Simulation summary

[Ge(C2H4NO2)(OH)3] species in an aqueous medium, trigonal bipyramidal, singlet, ligand bound by 1 O on N and 1 carbonyl O, protonated at amide N; ligand, in any protonation state: acetohydroxamate by ωB97M-V/SMD//B3LYP-D4 with no outer waters -> E(HOMO) -9.770 eV, E(LUMO) (may correspond to a diffuse state) 0.633 eV, continuum solvation energy -109.1 kJ mol⁻¹, dipole moment μ 12.85 D
[Zn(C2H3O2)2(H2O)4] species in an aqueous medium, octahedral, singlet, ligand bound by 2 carboxyl O; ligand, in any protonation state: acetate by ωB97M-V/SMD//B3LYP-D4 with no outer waters -> E(HOMO) -10.196 eV, E(LUMO) (may correspond to a diffuse state) 0.564 eV, continuum solvation energy -135.2 kJ mol⁻¹, dipole moment μ 12.65 D
aqueous [Zn(HO2)3(H2O)2]⁻, trigonal bipyramidal, singlet, ligand bound by 3 O, protonated at O ×3; ligand, in any protonation state: peroxide by ωB97M-V/SMD//B3LYP-D4 with no outer waters -> E(HOMO) -9.004 eV, E(LUMO) (may correspond to a diffuse state) 0.729 eV, continuum solvation energy -331.6 kJ mol⁻¹, total dipole moment (COM origin) 2.03 D
[Ce(H2O)9]⁴⁺ in aqueous solution, tricapped trigonal prismatic, singlet by ωB97M-V/SMD//B3LYP-D4 with no outer waters -> E(HOMO) -12.824 eV, E(LUMO) (may correspond to a diffuse state) -3.709 eV, continuum solvation energy -3161.9 kJ mol⁻¹, total dipole moment (COM origin) 1.84 D
aqueous [MoCl2(OH)3(H2O)]⁻, distorted octahedral, triplet by ωB97M-V/SMD//B3LYP-D4 with no outer waters -> E(HOMO) -8.244 eV, E(LUMO) (may correspond to a diffuse state) 0.525 eV, continuum solvation energy -273.2 kJ mol⁻¹, total dipole moment (COM origin) 6.30 D
[Ta(CHO2)(OH)4(H2O)] species in an aqueous medium, distorted octahedral, singlet, ligand bound by 1 carboxyl O; ligand, in any protonation state: formate by ωB97M-V/SMD//B3LYP-D4 with no outer waters -> E(HOMO) -10.785 eV, E(LUMO) (may correspond to a diffuse state) 0.766 eV, continuum solvation energy -101.3 kJ mol⁻¹, dipole moment μ 2.73 D
aqueous [WO3F(OH)]²⁻ ion, distorted trigonal bipyramidal, singlet by ωB97M-V/SMD//B3LYP-D4 with no outer waters -> E(HOMO) -9.617 eV, E(LUMO) (may correspond to a diffuse state) 1.055 eV, continuum solvation energy -912.7 kJ mol⁻¹, total dipole moment (COM origin) 3.04 D
aqueous-phase [Co(C2H3O2)(H2O)5]2+, octahedral, singlet, ligand bound by 1 carboxyl O; ligand, in any protonation state: acetate by ωB97M-V/SMD//B3LYP-D4 with no outer waters -> E(HOMO) -10.958 eV, E(LUMO) (may correspond to a diffuse state) -1.095 eV, continuum solvation energy -965.4 kJ mol⁻¹, total dipole moment (COM origin) 14.52 D
[Co(H3SiO4)(H2O)5]⁺ dissolved in water, octahedral, quartet, ligand bound by 1 O, protonated at O ×3; ligand, in any protonation state: silicate by ωB97M-V/SMD//B3LYP-D4 with no outer waters -> E(HOMO) -9.910 eV, E(LUMO) (may correspond to a diffuse state) 0.399 eV, continuum solvation energy -349.7 kJ mol⁻¹, total dipole moment (COM origin) 11.09 D
[Mo(OH)2(H2O)4]⁺ dissolved in water, octahedrally coordinated, quartet spin state by ωB97M-V/SMD//B3LYP-D4 with no outer waters -> E(HOMO) -7.944 eV, E(LUMO) (may correspond to a diffuse state) 0.441 eV, continuum solvation energy -376.0 kJ mol⁻¹, total dipole moment (COM origin) 8.28 D
aqueous [ZrF3(OH)(H2O)4], dodecahedral, singlet by ωB97M-V/SMD//B3LYP-D4 with no outer waters -> E(HOMO) -10.842 eV, E(LUMO) (may correspond to a diffuse state) 0.580 eV, continuum solvation energy -163.5 kJ mol⁻¹, dipole moment μ 3.78 D
C3H3NS(aq), singlet; ligand, in any protonation state: thiazole by ωB97M-V/SMD//B3LYP-D4 with no outer waters -> E(HOMO) -9.382 eV, E(LUMO) (may correspond to a diffuse state) 1.013 eV, continuum solvation energy -18.1 kJ mol⁻¹, dipole moment μ 2.37 D
[Cu(C3H6NO2)(H2O)] species in an aqueous medium, distorted T-shaped, singlet, ligand bound by 1 amine N and 1 carboxyl O; ligand, in any protonation state: L-alaninate by ωB97M-V/SMD//B3LYP-D4 with no outer waters -> E(HOMO) -8.437 eV, E(LUMO) (may correspond to a diffuse state) 0.641 eV, continuum solvation energy -153.9 kJ mol⁻¹, dipole moment μ 15.09 D
[Ca(OH)2(H2O)6] species in an aqueous medium, distorted dodecahedral, singlet by ωB97M-V/SMD//B3LYP-D4 with no outer waters -> E(HOMO) -10.037 eV, E(LUMO) (may correspond to a diffuse state) 0.487 eV, continuum solvation energy -159.0 kJ mol⁻¹, dipole moment μ 9.72 D
aqueous-phase [Ni(CH4N2O)(H2O)5]2+, octahedral, triplet, ligand bound by 1 carbonyl O; ligand, in any protonation state: urea by ωB97M-V/SMD//B3LYP-D4 with no outer waters -> E(HOMO) -10.383 eV, E(LUMO) (may correspond to a diffuse state) 0.385 eV, continuum solvation energy -835.2 kJ mol⁻¹, total dipole moment (COM origin) 3.48 D
aqueous [Cu(SO4)(OH)]²⁻ ion, linear, singlet, ligand bound by 1 sulfuryl O; ligand, in any protonation state: sulfate by ωB97M-V/SMD//B3LYP-D4 with no outer waters -> E(HOMO) -8.523 eV, E(LUMO) (may correspond to a diffuse state) 0.877 eV, continuum solvation energy -861.2 kJ mol⁻¹, total dipole moment (COM origin) 6.10 D